Simulation summary

The (0 1 2) face of Ca12Al8Sb15As [Pm] was studied in DFT (r2SCAN), where its specific surface energy equals 0.6 J/m². Within rev-vdW-DF2, Li3ScMo2Rh6 [Immm] is found to have a magnetic moment of 0.0 Bohr magnetons per atom. Within r²SCAN+rVV10, Sr4BiAsO [I4mm] is found to have a BTE-calculated LTC along the a axis at 300 K using r2SCAN of 2.08 W m-1 K-1, a lattice thermal conductivity along the b axis at 300 K (BTE, r2SCAN) of 2.08 W m-1 K-1, a phonon thermal conductivity along the c axis at 300 K from r2SCAN Boltzmann transport calculations of 1.53 W m-1 K-1, a r2SCAN BTE mean free path Λ50 at 50% thermal conductivity accumulation at 300 K of 22.7 nm, a direction-averaged phonon thermal conductivity of the isotopically pure crystal at 300 K from the Boltzmann transport equation with r2SCAN of 1.90 W m-1 K-1 and a τ_4ph⁻¹/τ_tot⁻¹ for heat-carrying modes (r2SCAN-BTE, T = 300 K) of 10.7 %. Within r²SCANh, BaPbTi2O6 [R3m] is found to have an electronic part of the relative permittivity (εel) of 5.61, a frequency of the lowest Γ-point optical mode of 47 cm⁻¹ and a highest zone-centre vibrational frequency including the LO shift of 815 cm⁻¹. MgZnSb2 [P212121] was studied in r²SCAN+rVV10, where its density equals 5.32 g/cm³ and its cohesive energy (E_coh) equals 2.47 eV per atom. RhIrAs [F-43m] was studied in DFT (r2SCAN), where its formation enthalpy equals -0.3 eV per atom. Within r²SCAN+rVV10, KMgSb [P4/nmm] is found to have a formation enthalpy of -0.7 eV per atom. TaCoSi [F-43m] (temperature: 300, bands: hse06, carriers: holes, doping: 19) was studied in AMSET without the carriers' screening of phonons (r²SCAN's bands fitted to HSE06's, with spin-orbit coupling), where its hole mobility at 300 K (AMSET) equals 215 cm²/Vs, its hole drift mobility along the second-best axis at T = 300 K from AMSET equals 215 cm²/Vs, its fraction of hole scattering due to polar phonons in the pure crystal at 300 K equals 95 %, its hole POP scattering rate at 300 K (undoped crystal) equals 12.2 per ps, its μp from AMSET at 300 K and 10¹⁹ holes/cm³ equals 120 cm²/Vs and its p-type conductivity at p = 10¹⁹ cm⁻³ and 300 K (AMSET) equals 192 S/cm. CaSiAs2 [Pna21] was studied in DFT (r2SCAN) (remark: without LO-TO splitting), where its highest optical phonon frequency at Γ equals 414 cm⁻¹. K2Ge2O3 [R-3m] was studied in r²SCAN+rVV10, where its formation enthalpy equals -1.6 eV per atom. Within DFT (r2SCAN), AgMgF5 [C2/c] is found to have a density of 4.04 g/cm³, an energy above the convex hull of competing phases of 19 meV atom⁻¹ and a cohesive energy (E_coh) of 3.57 eV per atom. CoZn2Sn [P42/mnm] was studied in r²SCAN+rVV10, where its density equals 7.67 g/cm³, its energy above the convex hull of competing phases equals 133 meV atom⁻¹, its cohesive energy (E_coh) equals 2.88 eV per atom and its D(EF) equals 0.20 per eV per atom.